PBE gives NiAs-type chromium monoantimonide (P6_3/mmc) (spin-restricted) (remark: doubtful) an average Fermi velocity of 1.903 10⁵ m/s.
PBE gives SnSi4Ge5 (I-4m2) (-1.2% isotropic strain within the (001) plane) an atomic volume of 23.0 A^3/atom.
r²SCAN gives Hf2TaTiN4 (Cmmm) a calculated energy band gap of 0.00 eV.
GFN1-xTB (tight binding) predicts that a 2D slab of molybdenum(IV) selenide (MoSe2) (+2% in-plane biaxial strain) (remark: without LO-TO splitting) has a maximum zone-center phonon frequency (no LO-TO splitting) of 294 1/cm.
r²SCAN gives LaCu2Sn2 (P4/nmm) (+4.5% uniaxial deformation along [001], cell otherwise fixed) a strain energy of 15.20 meV atom⁻¹ and a stress along the uniaxial loading direction (positive for tension) of 5.065 GPa.
PBE+D3(BJ) predicts that HfTiI8 (C2) has a density ρ of 5.490 g cm⁻³, a mean nearest-neighbor separation of 2.708 angstrom, a lattice constant a of 13.30 angstrom, a b-axis lattice constant of 8.151 angstrom, a c of 6.926 angstrom and a lattice parameter β (conventional cell) of 90.47 °.
r²SCAN gives Ba3Zr2SnO9 (Cmmm) (remark: doubtful: it includes the strain energy of another functional's geometry) a formation energy per atom of -3.23 eV atom⁻¹.
r²SCAN predicts that TiCrBi (P-62m) (remark: doubtful) has a DOS near EF (about ±0.2 eV) of 0.452 states/eV per atom, a spin polarisation in the vicinity of the Fermi level of 23.91 % and a highest spin magnetic moment among all atomic sites of 3.722 μB.
PBE gives caesium bromide (CsBr) (Pm-3m) (cell parameters taken from CsCl) a Hill shear modulus of 15.26 GPa, an aggregate Young's modulus Y (VRH) of 39.41 GPa, an elastic stiffness coefficient c11 of 49.36 GPa, an elastic stiffness coefficient c12 of 22.58 GPa and an elastic stiffness coefficient c44 of 16.65 GPa. Experimentally, unstrained CsBr (CsCl structure, Pm-3m) has a C12 of 8.4 GPa (single crystal, 298 K, adiabatic, ultrasonic). Experimentally, unstrained CsBr (CsCl type, Pm-3m) has a C11 of 30.63 GPa (single crystal, 298 K, adiabatic) and a C44 of 7.5 GPa (single crystal, 298 K). Experimentally, unstrained CsBr (Pm-3m) has a shear modulus of 8.6 GPa. Experimentally, unstrained CsBr (cubic, Pm-3m) has a Young's modulus of 23 GPa (293 K, polycrystalline average calculated from single-crystal elastic data).
PBE gives L10 iron platinum (P4/mmm) (P = 10 GPa) a Drude ħω_p (c-axis component) of 6.114 eV, an orientation-averaged ρλ product of 7.640 10⁻¹⁶ Ω m², a basal-plane resistivity scaling figure of merit (ρ0λ) of 6.780 10⁻¹⁶ Ω m² and a c-axis resistivity scaling figure of merit (ρ0λ) of 10.24 10⁻¹⁶ Ω m².
PBE+D3(BJ) predicts that AuBiAsBr (R3m) has an atomic volume of 30.8 A^3/atom.
r²SCAN predicts that tungsten monophosphide (WP) (F-43m) (P = 10 GPa) (remark: doubtful: it includes the strain energy of another functional's geometry) has a relative enthalpy ΔH (vs. WC-type) of 1326 meV atom⁻¹.
PBE gives Mg2CdZn5S8 (R3m) an atomic volume of 21.6 A^3/atom.
HSE03 gives LaCu2InO4 (C2/m) (-2% isotropic strain within the (001) plane) a calculated energy band gap of 2.20 eV.
PBE predicts that Co6B2Pb5 (P-62m) has an atomic volume of 15.8 A^3/atom.
r²SCAN predicts that GeSb2Te4 (R-3m) (-2.25% uniaxial strain along [1-100], other dimensions held) has a DOS near EF (about ±0.2 eV) of 0.323 states/eV per atom.